hcp-Ru STGB (10-11)[1-210] with Ag solute, substitutional at a Ru site 2.3 Å from the GB plane, one solute per 0.66 nm² / r²SCAN (remark: this method missed its lab check) / dopant or impurity segregation energy, bulk Ru substitutional site as zero (negative if trapped): -0.28 eV
monoclinic-phase (001) HfO$_{2}$ on top of a-SiO$_{2}$, O atom (bonded to 2 Si at 1.59 to 1.79 Å with an angle of 134°; 2.3 Å from the defect's centre; 4.1 Å into the amorphous SiO2 from the interface) at interstitial H (charge -1; 5.2 Å into the amorphous SiO2 from the interface) in a stack / PBEsol ΔSCF on HSE06 geometries (remark: atoms' shifts narrowly missed their lab check; one small model of the interface) / defect-induced shift in the O 1s binding energy of the same atom: -2.52 eV / initial-state term of ΔE$_{B}$(O 1s) relative to the same atom in the defect-free model: -2.22 eV / O 1s ΔBE, final-state part (with defect minus without, same atom): -0.30 eV
Cl in place of one Si atom 5.4 Å below the Sc-terminated ScSi(010) surface, axes c < a < b / BEEF-vdW on rescaled rev-vdW-DF2 geometries (remark: the same calculation in rev-vdW-DF2 missed its lab check on pure metals; run without spin, though it may be magnetic) / substitution energy of Cl for Si (Cl referenced to gas-phase HCl minus ½ H$_{2}$, Si to solid Si): 1.18 eV
CH$_{3}$C(CH$_{2}$)N* dissociation to CH$_{3}$C(CH)N* + H* at the (321) surface of molybdenum / harmonic transition-state theory on rev-vdW-DF2 (remark: this method missed its lab check on barriers) / lg(k$_{fwd}$/s⁻¹) at 200 °C: 9.5 / lg(k$_{fwd}$/s⁻¹) at 300 °C: 10.2 / lg(k$_{fwd}$/s⁻¹) at 400 °C: 10.8 / log10 k$_{b}$ (s⁻¹ per site, unit coverages) at 300 °C: 4.1
a random bcc W0.917Ti0.083 alloy / r²SCAN / mean QTAIM (Bader) charge of W: -0.11 e / mean QTAIM (Bader) charge of Ti: 1.26 e
vapor-phase conversion of TiBr$_{4}$ and SiH$_{2}$Cl$_{2}$ into TiBr$_{3}$Cl and SiH$_{2}$BrCl by exchange of ligands / ωB97X-D3(BJ) / reaction entropy ΔS$_{r}$ (298 K, 1 bar): 20.7 J/(mol K) / ΔZPE of reaction: -0.1 kJ mol⁻¹
amorphous phase of In-Ga-Zn-O with 2:2:1 cation stoichiometry, O atom (bonded to 3 In and 1 Zn; to 3 In without the defect; 3.36 Å from the defect) at interstitial H (charge -1; as a hydroxyl; nearest metals Zn at 2.4 Å, Zn at 2.5 Å, In at 2.8 Å, In at 2.9 Å and In at 2.9 Å) / r²SCAN (remark: not checked against measurements; a learned potential made the glass; metals trap two of the electrons, and in HSE06 such forms are almost never as stable as charge +1; includes a lasting rearrangement of the glass; without the cell's charged background, about 0.2 eV higher per unit of positive charge; with the core hole its sign may differ) / initial-state oxygen 1s core-electron binding energy minus its mean value in the film without defects: 0.07 eV / O 1s binding energy shift without final-state effects, relative to the same atom in the absence of the defect: 0.07 eV
the gas-phase dissociative electron attachment e⁻ + LuOF → LuO + F⁻ / r2SCAN-D4//ωB97X-D3(BJ) (remark: not checked against measurements) / thermochemical threshold at 0 K: 2.48 eV